Q: What does rSCAN give for a neutral In-site vacancy (V_In) in InBPSb (space group R3m) (vs. pure elements, 28 atoms/cell) (remark: doubtful: it includes the strain energy of another functional's geometry)?
A: The formation energy is 2.62 eV.

Task: estimate the PBE+D3 result for a neutral Sn-site vacancy (V_Sn) in Sn2SiGeO8 (space group Immm) (vs. pure elements, 24 atoms/cell) (remark: doubtful: it includes the strain energy of another functional's geometry).
Answer: formation energy 10.52 eV

Task: estimate the WC result for neutral N at an interstitial site (N_i) in CoNi3Si8 (space group Cmmm) (vs. pure elements, 24 atoms/cell) (remark: doubtful: it includes the strain energy of another functional's geometry).
Answer: formation energy 1.61 eV

Q: What does r2SCAN give for a neutral O interstitial in ZnSnAsP (space group Cc) (32-atom cell, from the pure elements)?
A: The formation energy is -1.43 eV.

Task: estimate the rSCAN result for a neutral Al-site vacancy (V_Al) in aluminum phosphide (space group Pa-3) (32-atom supercell, Al-rich conditions) (remark: doubtful: it includes the strain energy of another functional's geometry).
Answer: formation energy 4.19 eV

Task: estimate the MACE-MPA-0+D3(BJ) (machine-learned potential) result for a neutral Cu vacancy in Cu2InGaO4 (space group P-3m1) (32-atom cell, from the pure elements).
Answer: formation energy 0.83 eV

Q: What does LDA give for a neutral Ti-site vacancy (V_Ti) in KLaTi2O6 (space group P4/mmm) (vs. pure elements, 40 atoms/cell)?
A: The formation energy is 15.83 eV.

Task: estimate the PBE+D3(BJ) result for a neutral As-site vacancy (V_As) (site 1 of 2) in ordered InP0.5As0.5 (space group R3m) (vs. pure elements, 32 atoms/cell) (remark: doubtful: it includes the strain energy of another functional's geometry).
Answer: formation energy 2.46 eV